DFT results

We ran r²SCAN on the 99Ru Mössbauer spectrum of ScZr4Ru (C2/m) and found that its δ(Ru) relative to metallic Ru is 0.04 mm/s, its Ru quadrupole coupling constant is 0.60 mm/s, its electric field gradient V_zz at Ru is 7.76 ×10²¹ V/m² and its EFG asymmetry parameter η at the Ru site is 0.19.